DFT results

We ran DD-PBE0 on HSE06 geometries on Na on Mg's site next to a vacancy of Mg in MgO [Fm-3m] (charge 0, spin 3/2, about Cs symmetry, nucleus: O with 5 Mg at 2.13 to 2.22 Å, 2.9 Å from the atom with the most spin) and found that its a_iso(¹⁷O) is -17.1 MHz, its anisotropic ¹⁷O hyperfine coupling constant b (A∥ = a + 2b) is -41.1 MHz, its ¹⁷O quadrupole coupling constant is -15.7 MHz and its Voronoi spin population of the atom is 0.836 electrons.
We ran r2SCAN+rVV10//rev-vdW-DF2 on the reaction Ru(EtCp)2* + H* → Ru(EtCp)* + EtCpH* on Al/Ru-terminated RuAl(110) (EtCpH: 1-ethylcyclopentadiene) (remark: the same calculation in rev-vdW-DF2 missed its lab check; the path may rise further; only an estimate, as no saddle converged; the slab's lower magnetic state isn't used) and found that its ETS − EIS, with the reactants adsorbed separately as the initial state is 2.08 eV.
When the reaction Ni(tmeda)(C2H5)Cl* → Ni(tmeda)Cl* + C2H5* on Ni(111) (tmeda: tetramethylethylenediamine) is calculated with harmonic transition-state theory on RPBE//rev-vdW-DF2 (remark: the barrier may be too low, as DFT didn't follow the whole path), the log10 of the forward rate coefficient in s⁻¹ at 200 °C is 9.9, the log10 of the forward rate coefficient in s⁻¹ at 300 °C is 10.4, the log10 of the forward rate coefficient in s⁻¹ at 400 °C is 10.7 and the log10 of the backward rate constant in site⁻¹ s⁻¹ at 300 °C and unit coverages is 1.0.
We ran r²SCAN on V_O + N near the interface of o-Hf0.5Zr0.5O2(100) on amorphous Al2O3 (a-Al2O3 side of interface 1, d = 0.0 Å) (remark: one site in one model; a lower structure may be missing; not checked against measurements) and found that its ΔE_pass vs. N2 molecules (exothermic < 0), EF at midgap of o-Hf0.5Zr0.5O2 is 0.61 eV and its passivation reaction energy (negative if exothermic) from NH3, releasing 3/2 H2 (Fermi level at mid-gap of orthorhombic Hf0.5Zr0.5O2) is 1.60 eV.
We ran rev-vdW-DF2 on the reaction cyclo[C(CH2CH3)(SiI3)CHCHCHCH]* → cyclo[C(CH2CH3)(SiI2)CHCHCHCH]* + I* on Ni/Si-terminated NiSi(010) (axes b < a < c) (remark: not checked against measurements) and found that its surface reaction energy ΔE, each adsorbate in its own cell is -2.00 eV.
When the polar Pca2₁ phase of HfO2 with 12.5 cat.% La and compensating vacancies on 3.12% of O sites (εxx = εyy = 0% referred to the polar phase's (001) plane, this phase's own lowest-energy orientation, one SQS realization, Hf28La4O62) is calculated with r²SCAN (remark: not checked against measurements), the shortest pseudocubic lattice parameter is 5.107 Å, the middle pseudocubic lattice parameter is 5.157 Å and the pseudocubic long-axis length is 5.289 Å.
When a Ga vacancy next to a Cd dopant on a Ga site (V(Ga)–Cd(Ga)) in GaP (lowest-energy configuration for each charge state) is calculated with HSE (remark: the pair may not be bound; not checked against measurements), the E(2-/3-) - E_VBM is 1.34 eV, the shift per unit pressure of the (-2/-3) defect level measured from the valence band edge, ET − EV is 47 meV/GPa and the pressure coefficient of the energy separation from the (-2/-3) level up to the CBM is -68 meV/GPa.
We ran rev-vdW-DF2 on the bond scission of adsorbed Al(CH2CHCH2)(CH3)2 that gives Al(CH2CHCH2)(CH3)* and CH3* on the Al-terminated (100) surface of NiAl (remark: this method puts whole depositions too far uphill) and found that its surface reaction energy ΔE, each adsorbate in its own cell is -0.32 eV.
We ran ωB97X-D3(BJ) on the gas-phase reaction Ru(C2H5)Cp(CO)2 + Si(OH)3(Si(OH)3) → Ru(Si(OH)3)(C2H5)(CO)2 + Si(OH)3(cyclo[CHCHCHCHCH]) (second reactant: a molecular model of an oxygen vacancy, which is an Si-Si bond; surface modeled: silica) and found that its relative entropy ΔS of the singlet TS in step 2 of 2 at 298 K and 1 bar (separated reactants as zero) is -238.8 J/(mol K) and its zero-point energy contribution to the transition-state enthalpy relative to the separated reactants (singlet pathway, step 2 of 2) is 7.1 kJ/mol.
When a SrZrO3–BaZrO3 perovskite superlattice with (111) orientation (1 and 1 cation planes in turn, stress-free, space group Pmn21, pseudocubic axes a ≤ b ≤ c, single domain at 0 K and fixed strain) is calculated with GGA-PBEsol (remark: not checked against measurements; the cell is polar, so this may be a frozen ferroelectric's response), the effective dielectric permittivity across the layers for a field swing of ±1 MV/cm is 46.3, the out-of-plane ΔP at E = 1 MV/cm is 4.01 μC/cm2 and the volumetric energy density on charging to 1 MV cm⁻¹ perpendicular to the layer planes is 2.00 J/cm³.
When an O atom (bonded to 2 In, 1 Ga and 1 Zn at 1.89 to 2.33 Å) in amorphous In-Ga-Zn oxide (In:Ga:Zn = 2:3:1) (defect-free, quenched sample 3) is calculated with r2SCAN with semicore states (remark: such values missed their lab check; a learned potential made the glass), the ¹⁷O QCC (C_Q) is 3.04 MHz.
When a F dopant on a N site next to an As dopant on a N site (F(N)–As(N)) in GaN (charge +1, spin 1/2, about C1 symmetry, nucleus: N with 4 Ga at 1.92 to 1.96 Å, 3.37 Å from the atom with the most spin, mean of 2 alike) is calculated with PBEsol on HSE06 geometries (remark: this charge is never the stable one; the sign means little, as η is near 1), the ¹⁴N quadrupole coupling constant e²qQ/h is -0.31 MHz.
We ran r²SCAN on Pt migration by the interstitial mechanism in wurtzite ZnO [P63mc] (path: the lowest for long-range travel within one plane, charge 0) (remark: a rival form or path lies close; not checked against measurements) and found that its diffusion barrier at -1.5% volume change under isotropic (hydrostatic) strain is 1.294 eV, its diffusion barrier at +1.5% volume change under isotropic (hydrostatic) strain is 1.298 eV, its diffusion barrier at -2% equibiaxial strain in the (001) plane is 1.399 eV, its diffusion barrier at +2% equibiaxial strain in the (001) plane is 1.169 eV, its Em under [100] uniaxial stress at -1% strain (most favourable orientation) is 1.347 eV and its Em under [100] uniaxial stress at +1% strain (most favourable orientation) is 1.288 eV.
We ran LC-ωPBE-D3(BJ)/SMD//B3LYP-D4 on H3PO4-assisted hydrolysis of the Si–O bond in the SiO2 cluster model Si(OSiH3)2(OH)-OH in aqueous solution (3 additional explicit water molecules, 1 M etchant, associative mechanism) (remark: this method missed its lab check; the change with temperature is unreliable) and found that its log10(k_Eyring/s⁻¹) per bond at 80 °C with 1 mol/L etchant is 0.1 and its log10(k_Eyring/s⁻¹) per bond at 160 °C with 1 mol/L etchant is 0.4.
We ran r²SCAN on a Zn atom (with a share of the trapped electrons; neighbours O at 1.93, 2.00 and 2.08 Å; nearest metal In at 2.52 Å; 1.8 Å from the defect) at an O vacancy with one H 2.7 Å away (charge -1; as H on metal; the missing O was bonded to 1 In, 1 Ga and 1 Zn; the metals nearest to the vacant site are Zn at 1.8 Å, In at 1.8 Å, In at 2.8 Å, In at 2.9 Å and Ga at 3.1 Å) in amorphous In-Ga-Zn oxide (In:Ga:Zn = 4:2:3) (remark: such values missed their lab check; a learned potential made the glass; metals trap two of the electrons, and in HSE06 such forms are almost never as stable as charge +1) and found that its ⁶⁷Zn quadrupole coupling constant (C_Q) is 15.9 MHz and its ηQ is 0.49.
We ran r2SCAN ΔSCF on an Ir interstitial defect (Ir(i)) in GaAs (charge -1, atom: As with 4 Ga at 2.41 to 2.79 Å and 1 Ir at 2.48 Å, 2.5 Å from the defect) (remark: such values missed their lab check; one k-point can split like atoms by about 0.3 eV) and found that its As 3d core-level shift relative to the perfect crystal is -0.44 eV, its initial-state As 3d binding-energy shift with respect to the pristine crystal is -0.31 eV and its core-hole screening component of the arsenic 3d XPS chemical shift vs. the defect-free crystal is -0.13 eV.